Crystal, Space group, Functional, Result
Pd12PtBi3, P4/mmm, DFT-r2SCAN, "electrons per atom (filled shells, Bi 6p) 2.9; band centre from the Fermi level (filled shells, Bi 6p) -4.58 eV"
CaLaBiTe, R3m, r2SCAN+rVV10, "electrons per atom (filled shells, La 5d) 1.9; electrons per atom (filled shells, La 4f) 0.2; band centre from the valence band top (filled shells, La 4f) -1.15 eV; electrons per atom (filled shells, Bi 6s) 1.7; band centre from the valence band top (filled shells, Bi 6s) -9.81 eV; electrons per atom (filled shells, Bi 6p) 4.2"